Computed values

When Zn$_2$Pd$_3$CdMg$_2$ (space group Immm) is calculated with rev-vdW-DF2, the density of states within about 0.2 eV of the Fermi level is 0.281 states/eV per atom.

When Sc4As3S (space group Cmmm) (+1% biaxial strain in the (001) plane) is calculated with hybrid DFT (HSE06), the density of states within about 0.2 eV of the Fermi level is 0.209 states/eV per atom, the energy relative to the unstrained cell is 2.441 meV/atom and the mean in-plane stress, positive in tension is 1.946 GPa.

When 1T-TiSe$_2$ (space group P-3m1) (+4.5% shear strain between [1-100] and [0001]) is calculated with rMS-RPBEl, the density of states within about 0.2 eV of the Fermi level is 0.244 states/eV per atom and the mean Fermi velocity is 3.399 10⁵ m/s.

We ran DFT (r2SCAN) on Mn2RhB2 (space group Cmmm) and found that its density of states within about 0.2 eV of the Fermi level is 0.370 states/eV per atom, its spin polarisation near the Fermi level is 23.76 % and its largest spin moment on one atom is 3.098 μB.